Calculated properties

## CaRhIrGe2 (I-4m2, tetragonal)
DFT-r2SCAN results
average imaginary part of the interband relative permittivity (800–2500 nm): 19

## C10H12O2 (P-1, triclinic)
r2SCAN+rVV10 results
hole mass mh at 4 degrees from [110]: 2.8 m0
mh at 26° to [100]: 4.8 m0
hole effective mass at 2° from the normal to the ab plane: 6.2 m0

## Ca3NBr3 (P21/m, monoclinic)
r2SCAN + SOC results
valence-band spin splitting Δv: 0.00 meV
valence-band spin-splitting coefficient α: 0.00 eV Å
CB spin splitting: 0.00 meV
linear spin-splitting coefficient of the conduction band: 0.00 eV Å

## ordered CsI0.5Br3.5 (I4/mmm, tetragonal)
r2SCAN+rVV10 results
me* in the ab plane: 0.36 m0

## BaGeTeO6 (P-31c)
DFT-r2SCAN results
magnitude of the Ge quadrupole coupling constant: 3.98 MHz
highest pure quadrupole resonance frequency of germanium: 0.663 MHz
Vzz(Te): 2.40 ×10²¹ V/m²
quadrupole asymmetry parameter for tellurium: 0.00
Vzz(O): 10.1 ×10²¹ V/m²
quadrupole asymmetry parameter for oxygen: 0.79

## RbSb (P212121)
DFT-HSE06 results
calculated direct band gap: 1.13 eV
calculated electronic band gap Eg with SOC included: 1.09 eV
calculated minimum direct band gap with spin-orbit coupling: 1.09 eV
expt.: band gap = 0.88 eV

## Sr3YCoO6 (R-3c, rhombohedral)
DFT-HSE06 results
calculated electronic band gap: 4.3 eV

## SrRhIrO6 (P312, trigonal)
DFT-r2SCAN results
ratio of bulk to shear moduli (K/G): 2.59
longitudinal elastic wave velocity (vl): 4.97 km s⁻¹
transverse elastic wave velocity vt: 2.51 km s⁻¹
average sound velocity: 2.81 km s⁻¹
Debye temp.: 348 K
amorphous limit of the lattice thermal conductivity: 0.96 W/m-K

## TlCrPa2O8 (Cmmm, orthorhombic)
DFT-r2SCAN results
E_hull: 144 meV atom⁻¹
cohesive energy Ec: 6.24 eV per atom
theoretical density: 8.55 g/cc
energy of formation including the spin-orbit interaction: -2.834 eV per atom

## Cs3La3ZrSe8 (R-3m, rhombohedral)
r2SCAN+rVV10 results
mean Bader effective charge QB of Cs: 0.79 e
mean Bader effective charge QB of La: 1.85 e
mean Bader effective charge QB of Zr: 2.09 e
mean Bader effective charge QB of Se: -1.25 e

## Sc5Ru (C2/m)
DFT-r2SCAN results
Vzz(Ru): 5.69 ×10²¹ V/m²
quadrupole asymmetry parameter for ruthenium: 0.72
magnitude of the Ru quadrupole coupling constant: 63.2 MHz
highest pure quadrupole resonance frequency of ruthenium: 17.5 MHz

## C4H6MnN6O3 (P21/c)
r2SCAN+rVV10 results
highest spin moment in any atom-centred sphere: 4.19 μ_B
total energy of the lowest non-AM ordering minus that of the lowest AM ordering: -1.2 meV per magnetic atom

## Sr2BeUS5 (Cmc21, orthorhombic)
DFT-HSE06 results
calculated direct band gap: 1.89 eV

## Sr5Au2Bi5 (C2/m, monoclinic)
r2SCAN+rVV10 results
DOS at the Fermi level (SOC included): 0.39 per eV per atom

## Cs2Ce2SnS6 (C2/m, monoclinic)
r2SCAN+rVV10 shifted to the HSE06 gap results
calculated E_onset − Eg: 0.16 eV
photon energy at which the direct absorption coefficient reaches 10 μm⁻¹: 1.86 eV
direct contribution to the absorption coefficient at 589 nm: 0.89 per μm
η_max of an ideal 0.5 μm thick solar cell (direct transitions only): 23.1 %

## Sc3Cu8In (P3m1, trigonal)
DFT-r2SCAN results
elastic modulus c11: 189 GPa
elastic modulus c12: 89.3 GPa
elastic modulus c13: 81.1 GPa
elastic modulus c33: 198 GPa
elastic modulus c44: 43.5 GPa
elastic modulus c14: 2.5 GPa